Calculations on a (10-10) slab of hexagonal GaIr₃Y₂ (P6₃/mmc) (9.5 Å thick layer) with HISS yield a calculated band gap of 0.0 eV.

Calculations on a (100) slab of tetragonal NiRhP (P4/nmm) (8.7 Å thick layer) with HISS yield a calculated band gap of 0.0 eV.

Calculations on a sheet of LiZnCl3 (Cmc21) (3 layers) with HSE06+D3(BJ) yield a calculated band gap of 6.0 eV.

Calculations on a (110) film of VRu (about 8 Å thick, with Fe for the outermost Ru) with r2SCAN (remark: doubtful) yield a calculated band gap of 0.0 eV.

With HSE06, we obtain for a (100) slab of monoclinic RuZr₅ (C2/m) (5.1 Å thick layer) a calculated band gap of 0.0 eV.

With r2SCAN+SOC, we obtain for a (010) slab of monoclinic RuLaSi₂ (P2₁/m) (6.1 Å thick layer) a calculated band gap of 0.0 eV.

With PBEsol+D3(BJ), we obtain for a (110) slab of orthorhombic Ga₂CuAsSe₂ (Cmc2₁) (11.9 Å thick layer) a calculated band gap of 0.6 eV.

With HSE06, we obtain for monoclinic Cu₃CoY₈S₄ (Cm) a calculated band gap of 0.0 eV.

With evGW0@r2SCAN, we obtain for GaAlSe3 (Cmc21) a calculated band gap of 3.0 eV.

Calculations on a (100) slab of tetragonal Pd₂Ge (I4/mmm) (13.9 Å thick layer) with MGGAC yield a calculated band gap of 0.0 eV.

Calculations on hexagonal TiZr₂N (P6₃/mmc) with PBEsol yield a calculated band gap of 0.0 eV.

Calculations on a (010)-cut slab of OsMgO₄ (~13 Å thick ({110} of the parent tetragonal lattice), outermost O replaced by Se) with PBEsol yield a calculated band gap of 0.0 eV.

With vdW-DF2, we obtain for YLu5Ru4Ni2 (I4/mmm) a calculated band gap of 0.0 eV.

Calculations on monoclinic BiSc₆Se₃ (P2₁/m) with HSE12s yield a calculated band gap of 0.0 eV.

Calculations on a (11-20) slab of trigonal SnV₂O₆ (P-31m) (9.7 Å thick layer) with HSE06 yield a calculated band gap of 1.8 eV.

With HSE06, we obtain for a (11-20) slab of trigonal RhRb₂F₆ (P-3m1) (11.8 Å thick layer) a calculated band gap of 1.2 eV.

Calculations on a sheet of Sr2SeBr2 (R-3m) (2 layers) with LDA (VWN) yield a calculated band gap of 3.3 eV.

Calculations on monoclinic GaHg₂CuTe₂S₂ (C2) with r2SCANh yield a calculated band gap of 0.7 eV.

Calculations on a (11-20) slab of trigonal SnCaTeO₆ (P312) (7.9 Å thick layer) with HISS yield a calculated band gap of 4.0 eV.

Calculations on the (110) surface of CrPd4Au4 (I4/mmm) (11.9 Å film) with HSE06 (remark: not the ground state) yield a calculated band gap of 0.0 eV.

Calculations on triclinic Sn₂Be₂P₃Sb (P1) with PBEsol (remark: doubtful: it relaxed to a cell whose proportions differ from the given one's by over 8%) yield a calculated band gap of 0.2 eV.

Calculations on WPd12 (Im-3) with PBEsol+DMFT yield a calculated band gap of 0.0 eV.

With WC, we obtain for a (110) slab of cubic AlAuScLi (F-43m) (9.0 Å thick layer) a calculated band gap of 0.0 eV.

With r2SCAN, we obtain for a nanosheet of NbTe₂ a calculated band gap of 0.0 eV.

Calculations on CuSbS2 (C2/c) with r2SCAN (remark: doubtful: it relaxed to a cell whose proportions differ from the given one's by over 8%) yield a calculated band gap of 0.3 eV. As measured, CuSbS2 (phase not stated) has a band gap of 1.55 eV (300 K, indirect, optical absorption).

Calculations on a (100) slab of tetragonal InAg₂BaSe₄ (I-42m) (7.2 Å thick layer) with HSE06 yield a calculated band gap of 0.0 eV.

Calculations on a (001)-cut slab of SnAg₅Sc₆ (roughly 7 Å in thickness, a {110} face of the cubic parent, outermost silver substituted with magnesium) with HSEsol yield a calculated band gap of 0.0 eV.

Calculations on Li2UBr6 (C2/m) with r2SCAN+SOC yield a calculated band gap of 0.7 eV.

With LDA, we obtain for tetragonal CdRb₂Cl₂Br₂ (I4/mmm) a calculated band gap of 2.6 eV.

With PBEsol, we obtain for a (010) slab of orthorhombic SnZnO₃ (Pnc2) (15.6 Å thick layer) a calculated band gap of 0.9 eV. As measured, SnZnO3 (phase not stated) has a band gap of 3.5 eV (1e+20 carriers per cm³).

Calculations on orthorhombic Ga₃PtSc₂YGe₂ (Amm2) with r2SCAN yield a calculated band gap of 0.0 eV.

Calculations on a (010) slab of monoclinic AgTeI (C2/m) (4.2 Å thick layer) with HSE06 yield a calculated band gap of 0.7 eV.